Calculated properties

compound	space group	theory	bulk modulus B0 [GPa]
CdHg3ZnSe5	Imm2	PET-OMAD-S (machine-learned potential)	53